Computed values

| formula | symmetry | system | theory | net spin magnetic moment per cell [Bohr magnetons] | maximum spin magnetic moment on a single atom [Bohr magnetons] |
|---|---|---|---|---|---|
| In2Si2O7 | Fd-3m | Zn substituting for In, 1 in 8 | DFT-PBEsol | 1 | 0.084 |